Calculated properties

We ran DFT-r2SCAN on a (1 0 0)-oriented NaCl-type lanthanum monotelluride surface and found that its work function is 2.81 eV.